formula	system	method	remark	result
amorphous In-Ga-Zn oxide (In:Ga:Zn = 2:1:3)	Zn atom (bonded to 5 O; 2.56 Å from the defect) at interstitial H (charge -1; as H on metal; nearest metals Zn at 1.7 Å, Zn at 1.7 Å, Zn at 2.6 Å, Zn at 2.7 Å and Zn at 3.0 Å)	LAK on r²SCAN geometries	such values missed their lab check; a learned potential made the glass; usually not the lowest form at this charge; includes a lasting rearrangement of the glass	quadrupole coupling C_Q of ⁶⁷Zn 13.4 MHz
amorphous oxide with a metal composition of In:Ga:Zn = 1:2:1	Zn atom (bonded to 4 O; 3.80 Å from the defect) at an O vacancy with one H 3.5 Å away (charge -1; as H on metal; the missing O was bonded to 1 In and 2 Ga; the metals nearest to the vacant site are In at 1.5 Å, Ga at 1.7 Å, In at 2.6 Å, Ga at 2.9 Å and Ga at 3.2 Å)	HSE06 on r²SCAN geometries	such values missed their lab check; a learned potential made the glass; metals trap two of the electrons, and in HSE06 such forms are almost never as stable as charge +1	quadrupole coupling C_Q of ⁶⁷Zn -13.5 MHz
amorphous gallium zinc oxide with an atomic Ga:Zn ratio of 1:5	Zn atom (bonded to 4 O; 3.20 Å from the defect) at an O vacancy with one H 2.6 Å away (charge -1; as H on metal; the missing O was bonded to 1 Ga and 2 Zn; the metals nearest to the vacant site are Zn at 1.4 Å, Zn at 1.5 Å, Zn at 1.8 Å, Ga at 2.5 Å and Zn at 2.9 Å)	r2SCAN	such values missed their lab check; a learned potential made the glass; it may ionize in a larger cell; metals trap two of the electrons, and in HSE06 such forms are almost never as stable as charge +1	quadrupole coupling C_Q of ⁶⁷Zn 9.7 MHz; field-gradient asymmetry η 0.26
amorphous indium zinc oxide with an atomic In:Zn ratio of 2:1	Zn atom (bonded to 4 O; to 5 O without the defect; 3.31 Å from the defect) at interstitial H (charge -1; as a hydroxyl; nearest metals Zn at 2.5 Å, Zn at 2.7 Å, In at 2.7 Å, In at 3.0 Å and In at 3.0 Å)	r2SCAN	such values missed their lab check; a learned potential made the glass; the structure isn't a minimum in HSE06; it may ionize in a larger cell; metals trap two of the electrons, and in HSE06 such forms are almost never as stable as charge +1; includes a lasting rearrangement of the glass	quadrupole coupling C_Q of ⁶⁷Zn -24.5 MHz; field-gradient asymmetry η 0.55
amorphous Ga-Zn oxide (Ga:Zn = 1:2)	Zn atom (bonded to 4 O; 2.89 Å from the defect) at interstitial H (charge +1; as a hydroxyl; nearest metals Zn at 2.5 Å, Ga at 2.5 Å, Zn at 2.6 Å, Zn at 2.9 Å and Zn at 3.1 Å)	r2SCAN	such values missed their lab check; a learned potential made the glass; the sign means little, as η is near 1	quadrupole coupling C_Q of ⁶⁷Zn -22.5 MHz; field-gradient asymmetry η 0.93
amorphous indium zinc oxide with an atomic In:Zn ratio of 1:2	Zn atom (bonded to 3 O and 1 H; to 4 O without the defect; 1.88 Å from the defect) at interstitial H (charge -1; as H on metal; nearest metals Zn at 1.6 Å, Zn at 1.9 Å, In at 2.2 Å, Zn at 3.0 Å and In at 3.4 Å)	r2SCAN	such values missed their lab check; a learned potential made the glass; usually not the lowest form at this charge	quadrupole coupling C_Q of ⁶⁷Zn 30.2 MHz; field-gradient asymmetry η 0.21
amorphous oxide with a metal composition of In:Ga:Zn = 5:1:6	Zn atom (bonded to 5 O; 3.87 Å from the defect) at interstitial H (charge +1; as a hydroxyl; nearest metals Zn at 2.2 Å, In at 2.5 Å, Zn at 2.5 Å, In at 2.5 Å and In at 2.6 Å)	LAK on r²SCAN geometries	such values missed their lab check; a learned potential made the glass; the sign means little, as η is near 1	quadrupole coupling C_Q of ⁶⁷Zn -20.1 MHz
amorphous oxide with a metal composition of In:Ga:Zn = 1:3:6	Zn atom (bonded to 4 O; 3.67 Å from the defect) at an O vacancy holding two H (charge 0; as two H on metals; the missing O was bonded to 4 Zn; nearest metals Zn at 1.8 Å, Zn at 2.1 Å, Zn at 2.4 Å, Zn at 2.8 Å and Ga at 3.4 Å)	r2SCAN	such values missed their lab check; a learned potential made the glass	quadrupole coupling C_Q of ⁶⁷Zn 27.5 MHz; field-gradient asymmetry η 0.51
amorphous In-Ga-Zn oxide (In:Ga:Zn = 10:1:1)	Zn atom (bonded to 5 O at 1.90 to 2.23 Å), defect-free, quenched sample 5	HSE06 on r²SCAN geometries	such values missed their lab check; a learned potential made the glass	quadrupole coupling C_Q of ⁶⁷Zn -19.6 MHz
amorphous In-Zn oxide (In:Zn = 1:5)	Zn atom (bonded to 4 O; 3.51 Å from the defect) at interstitial H (charge +1; as a hydroxyl; nearest metals Zn at 2.2 Å, Zn at 2.4 Å, Zn at 2.4 Å, Zn at 2.7 Å and In at 2.7 Å)	HSE06 on r²SCAN geometries	such values missed their lab check; a learned potential made the glass; includes a lasting rearrangement of the glass	quadrupole coupling C_Q of ⁶⁷Zn 12.2 MHz
amorphous In-Zn oxide (In:Zn = 1:3)	Zn atom (bonded to 4 O; 2.43 Å from the defect) at interstitial H (charge -1; as a hydroxyl; nearest metals Zn at 2.4 Å, Zn at 2.7 Å, Zn at 2.7 Å, In at 2.8 Å and In at 2.9 Å)	LAK on r²SCAN geometries	such values missed their lab check; a learned potential made the glass; it may ionize in a larger cell; metals trap two of the electrons, and in HSE06 such forms are almost never as stable as charge +1; includes a lasting rearrangement of the glass; the sign means little, as η is near 1	quadrupole coupling C_Q of ⁶⁷Zn -20.1 MHz
amorphous gallium zinc oxide with an atomic Ga:Zn ratio of 2:1	Zn atom (bonded to 4 O; 2.28 Å from the defect) at interstitial H (charge +1; as a hydroxyl; nearest metals Zn at 2.3 Å, Ga at 2.4 Å, Zn at 2.8 Å, Ga at 3.0 Å and Ga at 3.1 Å)	r2SCAN	such values missed their lab check; a learned potential made the glass; the sign means little, as η is near 1	quadrupole coupling C_Q of ⁶⁷Zn -28.0 MHz; field-gradient asymmetry η 0.96